DFT results

compound; symmetry; theory; remark; ΔH_mix relative to BaSrTi2O6 (R3m) and BaSrZr2O6 (R3m) [meV/atom]
BaSrZrTiO6; F-43m, No. 216; PBE+U; doubtful: the cell and its end members may not have kept one structure; -6.183